Simulation summary

We ran PBEsol + Kubo-Greenwood on Mo randomly substituted for W in W (tungsten) [Im-3m] (12.0 per 100 lattice sites, atoms at rest, averaged over directions) (remark: the extrapolation to zero broadening is over 20% unsure; may be somewhat high, as the method gives the perfect crystal a resistivity too; spin-orbit coupling, which is left out, would probably raise it) and found that its residual resistivity is 0.81 μΩ cm and its residual resistivity per defect concentration is 0.068 μΩ cm per % of sites.
We ran r2SCAN meta-GGA on an O atom (bonded to 1 In and 2 Ga; 2.98 Å from the defect) at interstitial H (charge -1; as H on metal; nearest metals In at 1.8 Å, In at 1.8 Å, Ga at 3.0 Å, Ga at 3.1 Å and In at 3.3 Å) in amorphous In-Ga oxide (In:Ga = 2:1) (remark: such values missed their lab check; a learned potential made the glass; usually not the lowest form at this charge) and found that its quadrupole coupling C_Q of ¹⁷O is 5.54 MHz and its field-gradient asymmetry η is 0.18.
We ran r2SCAN+rVV10 on the 8-formula-unit perovskite SrZrO3 cell containing 2 Y in place of Zr and 1 vacant O site (lowest arrangement found, stress-free, space group Pm) (remark: not checked against measurements) and found that its mean bond length of Sr is 2.650 Å, its shortest bond of Sr is 2.428 Å, its effective coordination number of Sr is 7.1, its largest displacement of Sr from its ideal site is 0.32 Å, its mean bond length of Zr is 2.104 Å and its shortest bond of Zr is 2.081 Å.
We ran optB88-vdW//rev-vdW-DF2 on the dissociation of adsorbed RhCl(PF3)2 into adsorbed Rh(PF3)2 and Cl on B-precovered Rh(111) (23.5 B atoms per nm²) (1.57 nm² cell) (remark: the same calculation in rev-vdW-DF2 missed its lab check on clean surfaces' barriers; the layer has a lower arrangement that the search missed; the surface itself rearranges; the search may have missed a lower arrangement of the layer; no saddle, and the path may rise further) and found that its energy of the proposed path's top relative to the gas-phase reactant is -4.00 eV.
When an O atom (bonded to 1 In and 3 Zn; 2.77 Å from the defect) at an O vacancy holding two H (charge 0; as two H on metals; the missing O was bonded to 1 In and 3 Zn; nearest metals In at 2.0 Å, Zn at 2.1 Å, Zn at 2.1 Å, Zn at 2.3 Å and In at 3.3 Å) in a-InZnO (In:Zn = 1:3) is calculated with HSE06 on r2SCAN geometries (remark: such values missed their lab check; a learned potential made the glass), the quadrupole coupling C_Q of ¹⁷O is 4.89 MHz.
When H on As's site in zinc-blende InAs [F-43m] (neutral, H relaxed off the site, like an interstitial beside a vacancy, 1e20 defects/cm³) is calculated with HSE06 (partly with r2SCAN force constants) + T-matrix and Boltzmann transport (remark: the same calculation in r2SCAN missed its lab check; from a small supercell, whose images affect the defect strongly), the mean phonon-defect scattering rate (0.5 THz) is 0.38 ns⁻¹, the mean phonon-defect scattering rate (1 THz) is 16 ns⁻¹, the mean phonon-defect scattering rate (1.5 THz) is 63 ns⁻¹ and the mean phonon-defect scattering rate (2 THz) is 75 ns⁻¹.
We ran HSE06 hybrid DFT on a C atom (bonded to 4 Si at 1.81 to 1.98 Å; 2.8 Å from the defect's centre; 1.3 Å into the 4H-SiC from the interface at the Si face (0001) of 4H-SiC) at interstitial H (charge +1; 1.5 Å into the amorphous SiO2 from the interface at the Si face (0001) of 4H-SiC) in a stack of N-incorporated SiO2 on the polar surfaces of 4H-SiC (remark: one small model of the interface; includes a wider rearrangement of the stack; atoms move off their sites) and found that its intrinsic-atomic-orbital (IAO) charge of C (ground state) is -1.04 e.
When N_{O}–N_{O} in m-zirconium dioxide (charge +2, at a 3-fold site of O, C1 symmetry) is calculated with RPBE at r2SCAN's lattice (remark: the ground state's spin is unsure), the bond length N-N (at the defect) is 1.266 Å.
When I_{i} migration in NiSi (nickel monosilicide) [Pnma] (at rest I takes a site of Si and pushes that atom out, at the highest saddle for diffusion along [010], I next to 5 Ni and 4 Si, host Ni/Si displaced off the lattice sites) is calculated with r2SCAN meta-GGA (remark: rough, from a coarse k-mesh), the relaxation volume is 33.4 Å³.
When (La, Na) co-doped Ruddlesden-Popper Sr5Ti4O13 (1 La and 1 Na on Sr sites per 2 formula units) (lowest arrangement found, stress-free, space group C2, the ideal Ruddlesden-Popper cell's axes a ≤ b, single domain at 0 K and fixed strain) is calculated with DFT-LDA (remark: the same calculation in r2SCAN+rVV10 missed its lab check; a very soft mode makes the permittivity uncertain along one axis; functionals disagree on whether it's polar; the cell is polar, so this may be a frozen ferroelectric's response; its symmetry isn't settled), the mean static permittivity is 125, the static permittivity along a is 151, the static permittivity along b is 195 and the static permittivity along c is 27.7.
We ran TASK on defect complex V_O + 2 H near the heterointerface of an amorphous ZrO2 film on amorphous SiO2 (0.3 Å into the amorphous ZrO2 from interface 1) (remark: one site in one model; the same calculation in HSE06 missed its lab check) and found that its transition level above valence band of amorphous ZrO2 (+2/0) is 2.62 eV.
When iridium diffusion via vacancies in VN (vanadium mononitride) [P-6m2] (on V's site, paired with a vacancy of V) is calculated with optB86b-vdW on r2SCAN geometries (remark: the same calculation in r2SCAN missed its lab check), the activation energy of diffusion at a fixed vacancy concentration is 2.27 eV.
We ran optB88-vdW//rev-vdW-DF2 on the reaction of adsorbed ZrBr4 with adsorbed SiCl3 to adsorbed ZrBr3 and adsorbed SiBrCl3 on Si-terminated ZrSi2(021) (axes c < a < b) (remark: this method puts whole depositions too far uphill) and found that its reaction energy (each species adsorbed separately) is 0.96 eV.
When an In atom (bonded to 6 O; to 5 O without the defect; 3.16 Å from the defect) at interstitial H (charge -1; as a hydroxyl; nearest metals Ga at 2.7 Å, Zn at 2.7 Å, In at 2.8 Å, In at 3.0 Å and In at 3.2 Å) in a-InGaZnO (In:Ga:Zn = 10:1:1) is calculated with r2SCAN meta-GGA (remark: such values missed their lab check, which had only other elements; a learned potential made the glass; it may ionize in a larger cell; metals trap two of the electrons, and in HSE06 such forms are almost never as stable as charge +1; includes a lasting rearrangement of the glass), the quadrupole coupling C_Q of ¹¹⁵In is 222 MHz and the field-gradient asymmetry η is 0.59.
We ran r2SCAN meta-GGA on an O atom (bonded to 1 In and 2 Ga; 2.94 Å from the defect) at an O vacancy holding one H (charge -1; as H on metal; the missing O was bonded to 2 In and 1 Ga; nearest metals In at 1.6 Å, Ga at 1.8 Å, In at 2.5 Å, Ga at 3.1 Å and Ga at 3.3 Å) in a-InGaO (In:Ga = 1:2) (remark: not checked against measurements; a learned potential made the glass; metals trap two of the electrons, and in HSE06 such forms are almost never as stable as charge +1; without the cell's charged background, about 0.2 eV higher per unit of positive charge; with the core hole its sign may differ) and found that its initial-state O 1s binding-energy shift (relative to its element's mean in the defect-free film) is -0.14 eV and its initial-state O 1s binding-energy shift (relative to the same atom without the defect) is 0.01 eV.
We ran harmonic transition-state theory on rev-vdW-DF2 on the reaction MoH2Cp2* → MoHCp2* + H* on Mo(110) precovered with 10.3 CO per nm² (1.75 nm² cell) (remark: this method missed its lab check on clean surfaces' barriers; an adsorbate's ring lies on the surface, and has nearly left its metal; an adsorbed state may be short-lived; may be too fast, as any rise to the separated fragments isn't counted) and found that its log10 of the forward rate constant in s⁻¹ (200 °C) is 3.5, its log10 of the forward rate constant in s⁻¹ (300 °C) is 5.1 and its log10 of the forward rate constant in s⁻¹ (400 °C) is 6.2.
When the reaction HCl(g) → HCl(surface, split or whole) on amorphous Si2N2O with NH2 (1.7 nm⁻²), OH (3.4 nm⁻²) and NH (3.4 nm⁻²), after adsorption of HCl at 5.1 nm⁻² (1.18 nm² cell) is calculated with rev-vdW-DF2//r2SCAN+rVV10 (remark: not checked against measurements; a rebuilt layer, which a real surface needn't reach; its edge-sharing tetrahedra may be unusually reactive; one patch of a glass that a learned potential made; the starting surface has a lower form), the mean reaction energy (from zero up to this coverage) is -1.16 eV and the mean reaction energy (from 3.4 per nm² up to this coverage) is -0.85 eV.
We ran RPBE-D3//r2SCAN+rVV10 on ZrCl4 adsorbed on fluorinated anatase TiO2(001), with 4.7 terminal F per nm² (coverage 0.78 per nm², intact) (remark: not checked against measurements; the real surface's reconstruction is left out) and found that its adsorption energy (negative if bound) is -0.50 eV.
When a Pd_{Hf} center in m-hafnia (charge -1, spin 1/2, about C1 symmetry, nucleus: O with 1 Pd at 1.97 Å and 2 Hf at 2.05 to 2.07 Å, 1.97 Å from the atom with the most spin) is calculated with PBEsol on HSE06 geometries, the isotropic ¹⁷O hyperfine coupling a is -8.05 MHz, the axial ¹⁷O hyperfine coupling b (A∥ = a + 2b) is -4.01 MHz, the quadrupole coupling eQVzz/h of ¹⁷O is -6.27 MHz and the net spin on the atom (in its Voronoi cell) is 0.021 electrons.
We ran HSE06 ΔSCF on r2SCAN+rVV10 geometries on an N atom (in C5H8N2; bonded to 3 C; one of 2 alike) of reacted 1,3-dimethylimidazol-2-ylidene (turned into C5H8N2O (with O from the slab, with no bond to the surface)) on clean Cu2O(111) (coverage 0.81 per nm²) (remark: its lab check passed, but had no case like this; another termination may be more stable; the surface is metastable, as it has a lower form; includes a rearrangement of the slab; other products may be lower; less sure, as electrons probably drifted into a level that the hole pulls down) and found that its core-level N 1s binding energy (from the vacuum level of the adsorbate-free surface, calibrated to one measured line) is 406.42 eV.
We ran RPBE//rev-vdW-DF2 on the elementary step CH3CCHC(CH3)O* + * → CH3CCHCCH3* + O* on Ni2Al3(10-11) with Al termination and found that its activation barrier from the adsorbed reactant is 0.42 eV.
When the band of the Ir-C stretch of CH2 bonded to C and Ir (one mode per cell) at the reacting site before the step ZnEt* → Zn* + Et* (earlier: ZnEt2 dissociates at its bond to Et) on clean Ir(111) surface (1.0 nm² cell) is calculated with r2SCAN+rVV10, the mean length of the stretching bonds is 2.128 Å.
When the first transition state in the aqueous cleavage of the Ge-Ge bond of Ge(GeH3)(OH)2-GeH3 (a cluster model of germanium) by F⁻ (4 further explicit waters, etchant at 1 mol/L, associative path; at this point: Ge-F forms) is calculated with ωB97M-V/SMD//B3LYP-D4, the Ge-Ge Wiberg bond order (bond to the leaving group) is 0.93, the intrinsic atomic orbital charge on the central Ge is 0.92 e, the intrinsic atomic orbital charge on the leaving Ge is 0.24 e and the Ge-F Wiberg bond order (forming bond) is 0.10.
We ran RPBE on rescaled rev-vdW-DF2 geometries on Ir in place of one Si atom 2.7 Å below the Si-terminated hexagonal MoSi2(10-11) surface (remark: the same calculation in rev-vdW-DF2 missed its lab check on pure metals) and found that its substitution energy (Ir taken from solid Ir, Si returned to solid Si) is 1.12 eV and its segregation energy (from the like site 4.5 Å deep, negative if this site is favored) is -0.60 eV.